Task: estimate the r2SCAN on HSE06 geometries result for a vacancy–Ti defect pair (VO–TiHf) in polar orthorhombic hafnium oxide (#29) (charge +1, spin 1/2, on the O site with 4 Hf at a mean 2.18 Å, about C1 symmetry, nucleus: O with 2 Hf at 2.03 to 2.09 Å and 1 Ti at 2.04 Å, 2.04 Å from the atom with the most spin) (remark: the electron may be partly the host's own; in a test radical the isotropic part was over 25% off the all-electron value).
Answer: isotropic ¹⁷O hyperfine coupling a -0.38 MHz and axial ¹⁷O hyperfine coupling b (A∥ = a + 2b) -2.19 MHz

Task: estimate the r2SCAN meta-GGA result for amorphous Ru50Ti50 with one added Sb atom (relaxed from the largest voids, mean over sites) (remark: a learned potential made the glass).
Answer: Bader charge of Sb (at the easiest hop's saddle) -0.63 e, Bader volume of Sb (at the easiest hop's saddle) 22.4 Å³, magnetic moment of Sb (at the easiest hop's saddle) 0 μB and distance from Sb to its nearest atom (at the easiest hop's saddle) 2.56 Å

Q: What does r2SCAN meta-GGA give for an O atom (bonded to 3 In and 1 Zn; 3.11 Å from the defect) at interstitial H (charge +1; as a hydroxyl; nearest metals In at 2.6 Å, Ga at 2.7 Å, In at 2.7 Å, In at 2.9 Å and In at 3.0 Å) in amorphous In-Ga-Zn-O (In:Ga:Zn = 3:1:1) (remark: such values missed their lab check; a learned potential made the glass)?
A: The quadrupole coupling C_Q of ¹⁷O is 2.19 MHz and the field-gradient asymmetry η is 0.15.

Task: estimate the rev-vdW-DF2 result for the band of the C-C stretch of CH3 bonded to C (mixed with the torsion of OH bonded to Si; the lower in wavenumber of 2 such; one mode per cell) at the reacting site after the step O-HfCl3* + tBuOH → O-HfCl2(OtBu)* + HCl (earlier: HfCl4 binds at O-H and loses Cl as HCl) on SiO2(101) (α-cristobalite, 4.9 single silanols/nm²) (1.6 nm² cell) (remark: such values missed their lab check in r2SCAN+rVV10; the product may have lower forms).
Answer: harmonic wavenumber 760 cm-1

Q: What does r2SCAN meta-GGA give for an In atom (bonded to 6 O; 3.75 Å from the defect) at interstitial H (charge -1; as H on metal; nearest metals Ga at 1.7 Å, In at 1.9 Å, Ga at 3.1 Å, Ga at 3.2 Å and In at 3.2 Å) in amorphous indium-gallium oxide (1:2 In:Ga) (remark: not checked against measurements; a learned potential made the glass; usually not the lowest form at this charge; includes a lasting rearrangement of the glass; without the cell's charged background, about 0.2 eV higher per unit of positive charge; with the core hole its sign may differ)?
A: The initial-state In 1s binding-energy shift (relative to its element's mean in the defect-free film) is 0.19 eV and the initial-state In 1s binding-energy shift (relative to the same atom without the defect) is 0.19 eV.

Q: What does HSE06 hybrid DFT give for substitutional Fe on the Al site (FeAl) in ordered AlSb0.5As0.5 (#115) (an ordered alloy) (remark: spin-orbit coupling matters here, and is left out; may be too deep; less sure for a partly filled d or f shell; this method missed its lab check)?
A: The transition level above valence band (0/-1) is 0.49 eV and the transition level below conduction band (0/-1) is 0.85 eV.

Task: estimate the LAK on r2SCAN geometries result for InN (P63mc) with C on 6.25% of the In sites (2.0×10²¹ cm⁻³) (periodic array of neutral dopants, at the undoped r2SCAN lattice, site symmetry m, no spin-orbit coupling) (remark: not checked against measurements; the host is distorted throughout the cell; the Fermi level is uncertain).
Answer: Fermi level above the conduction band edge 1.737 eV

Q: What does RPBE//rev-vdW-DF2 give for the reaction Rh(CH2CHCHCH2)(Cp)* → Rh(CH2CHCCH2)(Cp)* + H* on Rh(111) precovered with 7.6 CO per nm² (1.57 nm² cell) (remark: an adsorbate's ring lies on the surface, and has nearly left its metal; the reactant is unbound in this method, so this means little)?
A: The activation barrier from the adsorbed reactant is 1.58 eV.

Q: What does rev-vdW-DF2 give for the reaction CH3CH2I* → C2H5* + I* on Mo(110) precovered with 1.1 PhMe per nm² (1.75 nm² cell) (remark: this method missed its lab check on clean surfaces' barriers; any barrier to entering the layer is left out; further bonds break past the saddle)?
A: The energy of the transition state relative to the gas-phase reactant is -1.18 eV.

Task: estimate the HSE06 hybrid DFT result for O vacancy with 2 added H atoms near the amorphous HfO2/amorphous InGaZnO4 interface (2.0 Å into the amorphous InGaZnO4 from interface 2) (remark: one site in one model; a nearby site is lower; a lower state of another sort isn't counted; a lower structure may be missing; the passivant doesn't stay bonded at the defect; not checked against measurements).
Answer: binding energy (positive if bound) relative to 2 separate atoms of interstitial H 5.8 Å into the amorphous InGaZnO4 (Fermi level at the VBM of amorphous InGaZnO4) -0.83 eV, binding energy (positive if bound) relative to 2 separate atoms of interstitial H 5.8 Å into the amorphous InGaZnO4 (Fermi level at mid-gap of amorphous InGaZnO4) -0.83 eV and binding energy (positive if bound) relative to 2 separate atoms of interstitial H 5.8 Å into the amorphous InGaZnO4 (Fermi level at the CBM of amorphous InGaZnO4) -0.83 eV

Q: What does harmonic transition-state theory on optB88-vdW//rev-vdW-DF2 give for the AlH(CH3)2* → AlH(CH3)* + CH3* step on an Al-terminated θ-CuAl2(001) slab carrying 2.2 co-adsorbed hfac per nm² (1.83 nm² cell, hfac: hexafluoroacetylacetonate) (remark: the same calculation in rev-vdW-DF2 missed its lab check on clean surfaces' barriers; the layer rearranges into a lower form than its reference; the surface itself rearranges; counts from the reactant's rearranged layer; the search may have missed a lower arrangement of the layer)?
A: The log10 of the backward rate constant in s⁻¹ (300 °C, per site at unit coverages) is 6.1.

Q: What does rev-vdW-DF2//r2SCAN+rVV10 give for the reaction CH3* + H* → CH2* + H2(g) (elimination from an adsorbed fragment; the group's H leaves with the other site's H) at two neighbouring top atoms (In-CH3 and In-H) on otherwise H-covered InN(0001) (H on three top atoms in four, 1.30 nm² cell) (remark: not checked against measurements)?
A: The activation barrier is 2.11 eV and the reverse barrier (from the adsorbed products) is 0.77 eV.

Task: estimate the DD-r2SCAN result for a Ti–Mg defect pair (TiHf–MgHf) in ordered Hf0.5Zr0.5O2 (#7) (an ordered alloy, in its lowest form at each charge) (remark: the pair may not be bound; the supercell may bias an open shell's anisotropy; not checked against measurements).
Answer: slope of the formation energy with tensile biaxial strain in the (001) plane (charge -3, Fermi level at the valence band top) -12 meV/% and slope of the formation energy with tensile strain under uniaxial stress along [100] (charge -3, Fermi level at the valence band top) 59 meV/%

Task: estimate the r2SCAN meta-GGA result for a Ga atom (bonded to 4 O; 3.48 Å from the defect) at interstitial H (charge -1; as H on metal; nearest metals In at 1.8 Å, In at 2.0 Å, Ga at 3.1 Å, Ga at 3.5 Å and Ga at 3.7 Å) in amorphous indium-gallium oxide (1:1 In:Ga) (remark: not checked against measurements; a learned potential made the glass; usually not the lowest form at this charge; without the cell's charged background, about 0.2 eV higher per unit of positive charge; with the core hole its sign may differ).
Answer: initial-state Ga 1s binding-energy shift (relative to its element's mean in the defect-free film) 0.01 eV and initial-state Ga 1s binding-energy shift (relative to the same atom without the defect) 0.08 eV

Task: estimate the HSE06 hybrid DFT result for Si on C's site next to interstitial O in 4H-SiC (P63mc) (4H polytype, charge +1, spin 1/2, on the quasi-cubic site of C, about C1 symmetry, nucleus: Si with 3 C at 1.85 to 1.90 Å, 1 O at 1.96 Å and 1 Si at 2.28 Å, 2.28 Å from the atom with the most spin) (remark: this charge is never the stable one; the isotropic part lacks core polarization).
Answer: isotropic ²⁹Si hyperfine coupling a -45.3 MHz and axial ²⁹Si hyperfine coupling b (A∥ = a + 2b) -23.8 MHz

Task: estimate the r2SCAN+rVV10//rev-vdW-DF2 result for the reaction AlH* → Al* + H* on Al/Cu-terminated η2-CuAl(001) (axes b < c < a) (remark: the same calculation in rev-vdW-DF2 missed its lab check).
Answer: activation barrier from the adsorbed reactant 0.78 eV

Q: What does GGA-PBEsol give for Hf diffusion in bulk fcc Ir (remark: the same calculation in r2SCAN missed its lab check)?
A: The energy of the substitutional Hf above the most stable state of Hf there is 0.00 eV and the energy of the pair of substitutional Hf and a vacancy on Ir sites above the most stable state of Hf there is 1.75 eV.

Q: What does DFT-LDA give for Pca2₁ ZrO2 with Sc on 9.38% and V on 9.38% of the cation sites (stress-free, one quasi-random Zr26Sc3V3O64 cell, uniform polarization reversal through the tetragonal structure) (remark: not checked against measurements)?
A: The switching barrier is 17.1 meV per formula unit, the energy of the reversed state relative to the start, with the dopants left in place is 3.3 meV per formula unit and the spontaneous polarization (half the charge switched along c) is 47.3 μC/cm².

Task: estimate the PBEsol on r2SCAN geometries result for Ir diffusing by the vacancy mechanism in dimolybdenum carbide (#60) (on Mo's site, paired with a vacancy of Mo, axes a < c < b) (remark: the same calculation in r2SCAN missed its lab check).
Answer: activation energy of diffusion at a fixed vacancy concentration 2.35 eV

Q: What does RPBE//rev-vdW-DF2 give for HN(CH3)2 formation on Al/Ru-terminated RuAl(110) via Al(N(CH3)2) + H → Al + HN(CH3)2 (all species adsorbed) (remark: this method puts whole depositions too far uphill)?
A: The reaction energy (each species adsorbed separately) is 0.77 eV.

Task: estimate the LAK on r2SCAN geometries result for an In atom (bonded to 5 O; 3.98 Å from the defect) at an O vacancy holding one H (charge -1; as H on metal; the missing O was bonded to 3 In; nearest metals In at 1.7 Å, In at 2.0 Å, In at 2.3 Å, In at 2.9 Å and Zn at 3.4 Å) in amorphous indium-zinc oxide (5:1 In:Zn) (remark: such values missed their lab check, which had only other elements; a learned potential made the glass; the structure isn't a minimum in HSE06; it may ionize in a larger cell; metals trap two of the electrons, and in HSE06 such forms are almost never as stable as charge +1).
Answer: quadrupole coupling C_Q of ¹¹⁵In -133 MHz

Q: What does r2SCAN molecular dynamics give for one impact of a neutral 25 eV C atom on bare Si(100), with buckled dimers (p(2×2)) (incident along the normal, aimed at a point 0.1 Å from the highest Si atom, on a line that passes 0.10 Å from Si at the top and 1.82 Å from Si 1.4 Å below the top, slab at 0 K) (remark: not checked against measurements; one trajectory, not a mean)?
A: The kinetic energy of the reflected C is 3.98 eV, the share of its energy that the reflected C keeps is 15.9 %, the exit angle of the reflected C (from the normal) is 24 degrees and the scattering angle of the reflected C (from its incident direction) is 156 degrees.

Task: estimate the r2SCAN meta-GGA result for O vacancy near the amorphous Al2O3/amorphous SiO2 interface (0.5 Å into the amorphous SiO2 from interface 1) (remark: one site in one model; one charge is only metastable; the defect moves or rebonds away from this site; the same calculation in HSE06 missed its lab check).
Answer: transition level above valence band of amorphous Al2O3 (0/-1) 5.49 eV and transition level above valence band of amorphous Al2O3 (0/-2) 4.46 eV

Task: estimate the TASK on r2SCAN geometries result for I-doped wurtzite CdS (P6₃mc) with I on 2.78% of the S sites (5.5×10²⁰ cm⁻³) (periodic array of neutral dopants, at the undoped r2SCAN+rVV10 lattice, no spin-orbit coupling) (remark: not checked against measurements).
Answer: number of free electrons per dopant 1

Q: What does rev-vdW-DF2 give for H2 adsorbed on the mixed nickel/silicon-terminated (111) face of NiSi already covered with 6.9 chlorine atoms per square nanometer (1.16 nm² cell)?
A: The H-H bond length within the adsorbate is 0.75 Å.

Task: estimate the r2SCAN with semicore states result for an O atom (bonded to 4 In at 2.11 to 2.48 Å) in amorphous In-Ga-Zn oxide (In:Ga:Zn = 10:1:1) (defect-free, quenched sample 7) (remark: such values missed their lab check; a learned potential made the glass).
Answer: quadrupole coupling C_Q of ¹⁷O 1.97 MHz

Task: estimate the ωB97X-D3(BJ) result for the gas-phase insertion SiH(N(CH3)2)3 + SiCl2 → CH3N(CH3)Si(N(CH3)2)(SiHCl2)N(CH3)CH3.
Answer: reaction entropy at 298 K and 1 bar -173.0 J/(mol K) and zero-point contribution to the reaction enthalpy 6.3 kJ/mol

Q: What does HSE06 hybrid DFT give for a substitutional In impurity (InC) in carbon (#227) (net spin 1 μB at charge 0 and 0 μB at charge -1)?
A: The mass-weighted displacement ΔQ between the charge states (0/-1) is 0.49 amu^½ Å and the largest displacement of an atom between the charge states (0/-1) is 0.03 Å.

Q: What does rev-vdW-DF2 give for the band of the C-O stretch of CO bonded to Ru (mixed with the C-O stretch of CO bonded to W; one mode per cell) at the reacting site after the step W(CO)6 → W(CO)5* + CO* on uncovered (0001) face of ruthenium (1.0 nm² cell) (remark: such values missed their lab check in r2SCAN+rVV10; the product may have lower forms)?
A: The harmonic wavenumber is 1959 cm-1.

Q: What does harmonic transition-state theory on optB88-vdW//rev-vdW-DF2 give for the dissociation of adsorbed Ti(CH3)Cl2 into adsorbed Ti(CH3)Cl and adsorbed Cl on the Si-terminated (021) surface of C49-TiSi2 (indexed with a < c < b) (remark: the same calculation in rev-vdW-DF2 missed its lab check on barriers; the saddle has no imaginary mode on a rigid slab; the barrier may be far too high, as the path may not begin at the reactant's lowest pose; the saddle is mainly another motion than the bond's breaking)?
A: The log10 of the backward rate constant in s⁻¹ (300 °C, per site at unit coverages) is 5.0.

Task: estimate the rev-vdW-DF2 result for the reaction SiH3Cl* → SiH3* + Cl* on Si-terminated CoSi2(111) precovered with 1.3 iPr-amd per nm² (1.49 nm² cell, iPr-amd: N,N'-diisopropylacetamidinate) (remark: this method missed its lab check on clean surfaces' barriers).
Answer: activation barrier from the adsorbed reactant 0.84 eV, reverse activation barrier from the separately adsorbed products 1.54 eV and energy of the transition state relative to the gas-phase reactant 0.46 eV

Q: What does HSE06 (relaxed in HSE06) give for Cl interstitial in an amorphous Ga-Zn mixed oxide (Ga:Zn = 2:1 by moles of metal) (mean over sites) (remark: a learned potential made the glass; not checked against measurements; a lower hop is often missed; one hop doesn't show how mobile it is)?
A: The lowest single-hop barrier (charge -1, Cl moves to another place) is 1.30 eV.